Zr_1 on Mo(211) by r2SCAN+rVV10 (remark: the slab's magnetism may be an artefact) → d_min(adatom–Mo) at the lowest-energy adsorption site 2.69 Å, vertical adatom height in the most favourable adsorption site, referenced to the clean surface's outermost atom 1.36 Å, atoms-in-molecules (AIM) charge at the lowest-energy site 0.83 e, adatom local spin magnetic moment, magnitude, by Hirshfeld analysis at the energetically most favorable site 0.01 μB